DFT results

With r2SCAN, we obtain for cristobalite-type BPO4 in I-4, tetragonal ((100) plane strained biaxially by +1%) (remark: doubtful) a shortest distance from P to its first shell of neighbours of 1.528 Å and a longest distance from P to its first shell of neighbours of 1.529 Å.